First-principles data

compound & symmetry & theory & nearest neighbours (U–I) [Å] & nearest neighbours (Ba–I) [Å] & nearest neighbours (Rb–I) [Å] \\
\hline
RbBaUI$_{6}$ & P$\bar{3}$1c & r²SCAN+U & 3.16 & 3.45 & 3.70 \\